{"compound": "SnSi2C3", "space_group": "P3m1", "method": "DFT (PBE)", "cell parameter a [angstrom]": 3.266, "c-axis length [angstrom]": 8.053, "crystallographic density Dx [g/cm3]": 4.706, "average nearest-neighbor distance [angstrom]": 1.929}
{"compound": "Cs2AuSbCl6", "space_group": "P4/mmm", "method": "PET-MAD-S 1.6 (machine-learned potential)", "lowest Γ-point phonon frequency excluding acoustic modes (imaginary reported as negative) [cm⁻¹]": -53.97}
{"compound": "WMoTe4", "space_group": "P-6m2", "method": "hybrid DFT (HSE06)", "theoretical band gap [eV]": 1.18}
{"compound": "MnCoC2O6", "space_group": "R-3", "method": "DFT-LDA", "remark": "not the ground state", "maximum local spin moment [μB]": 4.279}